Computed values

When the elementary step CH<sub>3</sub>CH<sub>2</sub>I(ad) → CH<sub>2</sub>CH<sub>2</sub>I(ad) + H(ad) on acac-modified Rh(111) (ligand density 1.9 nm⁻²) (1.57 nm² cell, acac: acetylacetonate) is calculated with rev-vdW-DF2 (remark: this method missed its lab check on clean surfaces' barriers), the activation energy from the adsorbed reactant is 0.90 eV.

We ran r²SCAN+rVV10//rev-vdW-DF2 on Ir(acac)(CO)<sub>2</sub>_ad → Ir(CH<sub>3</sub>C(O)CC(CH<sub>3</sub>)O)(CO)<sub>2</sub>_ad + H_ad on iridium (211) bearing 2.2 preadsorbed Si per nm² (1.82 nm² cell, acac: acetylacetonate) (remark: the same calculation in rev-vdW-DF2 missed its lab check on clean surfaces' barriers) and found that its activation energy from the adsorbed reactant is 0.72 eV and its transition-state level on the energy profile, with the gas-phase reactant as zero is -3.32 eV.

When the reaction MoO2Br2* → MoOBr2* + O* on Mo(321) precovered with 16.2 B per nm² (1.11 nm² cell) is calculated with RPBE//rev-vdW-DF2 (remark: it may split as it lands; the barrier may be too high, as the path starts above the reactants' lowest state; the surface itself rearranges; the layer rearranges into a higher form than its reference, and a lower one may exist; the search may have missed a lower arrangement of the layer; a lower path, on which other bonds change too, may exist; further bonds break past the saddle), the activation energy from the adsorbed reactant is 1.42 eV.

When the bond scission N<sub>2</sub>O(a) → N<sub>2</sub>(a) + O(a) on Ru(0001) with an ethylbenzene adlayer of 1.3 molecules/nm² (1.59 nm² cell, PhEt: ethylbenzene) is calculated with rev-vdW-DF2 (remark: this method missed its lab check on clean surfaces' barriers), the activation energy from the adsorbed reactant is 0.15 eV, the E<sub>a</sub>,rev (from separately adsorbed products) is 2.79 eV and the transition-state level on the energy profile, with the gas-phase reactant as zero is -1.30 eV.